DFT results

Task: estimate the r2SCAN+rVV10 result for Sc$_{3}$Cr$_{2}$O$_{3}$Cl$_{9}$ in #147 (remark: the magnetic order is undecided).
Answer: max. atomic moment 2.71 Bohr magnetons, net magnetization 0.21 T and E(lowest non-FM order) − E(FM) 0.0 meV per magnetic atom

Task: estimate the r2SCAN result for Cr$_{2}$W$_{2}$N$_{5}$ in #139.
Answer: cell volume per atom 10.1 Å3/atom